Calculated properties

- amorphous In-Ga-Zn-O (In:Ga:Zn = 3:2:1), O atom (bonded to 3 In; 2.91 Å from the defect) at an O vacancy holding one H (charge -1; as H on metal; the missing O was bonded to 2 In, 1 Ga and 1 Zn; nearest metals Ga at 1.9 Å, Zn at 2.1 Å, In at 2.2 Å, In at 2.4 Å and In at 3.6 Å): LAK on r2SCAN geometries (remark: such values missed their lab check; a learned potential made the glass; it may ionize in a larger cell; metals trap two of the electrons, and in HSE06 such forms are almost never as stable as charge +1) ¹⁷O quadrupole coupling C_Q (eQV_zz/h) 4.94 MHz